DFT results

Compound & Space group & System & Functional & Remark & Result \\
\hline
intermetallic Al$_2$Ti & Cmmm, No. 65 & 0.2 at.% excess Al, with the a axis shorter than b & r2SCAN + transition-state theory with r2SCAN vibrations & this method missed its lab check on diffusion in compounds; uses lower magnetic states in which it wasn't relaxed; a lower path may exist & E$_a$(Ti, ∥ c, 300 °C) for net transport, non-tracer 3.59 eV; log₁₀ of the c-axis Ti diffusivity for net mass transport (not the tracer diffusivity) in cm²/s at 100 °C -51.5; log₁₀ of the c-axis Ti diffusivity for net mass transport (not the tracer diffusivity) in cm²/s at 300 °C -34.5; log₁₀ of the c-axis Ti diffusivity for net mass transport (not the tracer diffusivity) in cm²/s at 400 °C -29.9; frequency factor D$_0$ for net transport of titanium along c, as distinct from tracer diffusion 0.001 cm²/s; activation volume for net-transport (non-tracer) diffusion of Ti along the c axis 1.05 atomic volumes \\
TiSi$_2$ (titanium disilicide) & Cmcm, No. 63 & 0.2 at.% excess Ti & r2SCAN + transition-state theory with r2SCAN vibrations & this method missed its lab check on diffusion in compounds; leaves out a mechanism that could be faster; a lower path may exist & Arrhenius activation energy of the a-axis net-transport diffusion coefficient (not the tracer one) of Ti at 300 °C 5.04 eV; base-10 logarithm of the net-transport diffusion coefficient of titanium along [100], as distinct from its tracer value, in cm²/s at 100 °C -65.2; base-10 logarithm of the net-transport diffusion coefficient of titanium along [100], as distinct from its tracer value, in cm²/s at 300 °C -41.6; base-10 logarithm of the net-transport diffusion coefficient of titanium along [100], as distinct from its tracer value, in cm²/s at 400 °C -35.0; D$_0$ of Ti along the a axis for net transport (not tracer diffusion) 500 cm²/s; a-axis diffusion activation volume of Ti for net transport, not tracer diffusion 1.99 atomic volumes \\